Computed values

CuNb8Si2S16F6 (No. 160) by vdW-DF3-opt2 → energy of formation -1.57 eV per atom
Li3B13N13 (Pm) by r²SCAN+rVV10 → energy of formation -1.26 eV per atom